orthorhombic tridymite (silica) (C2221), (001) in-plane biaxial strain of +1%
functional: non-SCC DFTB (tight binding)
strain energy per atom: 0.649 meV atom⁻¹
mean biaxial stress (tension positive): 0.749 GPa

monoclinic ordered Sn0.625Si0.375 (Cm), sheared by +1.5% between the [010] and [001] axes
functional: DFT-PBEsol
strain energy per atom: 0.605 meV atom⁻¹
shear component of the stress tensor: 0.461 GPa

tetragonal Pd2CoFe9 (P4/mmm), (001) in-plane biaxial strain of -0.75%
functional: PET-OMat-S (machine-learned potential)
strain energy per atom: 0.385 meV atom⁻¹
mean biaxial stress (tension positive): -0.627 GPa

orthorhombic SnZnCdO4 (Imma), (010) in-plane biaxial strain of +0.8%
functional: DFT-PBEsol
strain energy per atom: 0.959 meV atom⁻¹
mean biaxial stress (tension positive): 1.711 GPa

tetragonal Pb5AgLa (P4/mmm), (001) in-plane biaxial strain of +1.5%
functional: DFT-PBEsol
remark: doubtful
strain energy per atom: 1.442 meV atom⁻¹

monoclinic Ge2ZrTiO8 (P2), (001) in-plane biaxial strain of +1.5%
functional: MACE-MPA-0+D3(BJ) (machine-learned potential)
strain energy per atom: 4.235 meV atom⁻¹
mean biaxial stress (tension positive): 3.804 GPa

ScAlO3 (C2/m), -2.25% biaxial strain in the (001) plane
functional: PET-OMAD-S (machine-learned potential)
strain energy per atom: 11.31 meV atom⁻¹
mean biaxial stress (tension positive): -8.037 GPa

orthorhombic SrTiO3 (strontium titanate) (Amm2), (010) in-plane biaxial strain of -2%
functional: rigid-ion Morse (force field)
remark: doubtful
strain energy per atom: 11.18 meV atom⁻¹
mean biaxial stress (tension positive): -7.646 GPa

D022 Ni3V (I4/mmm), [001] axis strained by +1%, remaining dimensions unchanged
functional: MEAM (force field)
strain energy per atom: 1.256 meV atom⁻¹
uniaxial stress σ (positive in tension): 3.374 GPa

tetragonal ordered Mg0.5Zn0.5O (P-4m2), (001) in-plane biaxial strain of -1%
functional: rigid-ion Morse (force field)
strain energy per atom: 0.545 meV atom⁻¹
mean biaxial stress (tension positive): -0.754 GPa

rhombohedral VCrO3 (R32), (0001) in-plane biaxial strain of +2%
functional: MACE-MPA-0 (machine-learned potential)
strain energy per atom: 8.300 meV atom⁻¹
mean biaxial stress (tension positive): 6.323 GPa

tetragonal ordered Mg0.25Zn0.75O (I-42m), (001) in-plane biaxial strain of +0.75%
functional: DFT-PBE
strain energy per atom: 0.396 meV atom⁻¹
mean biaxial stress (tension positive): 0.734 GPa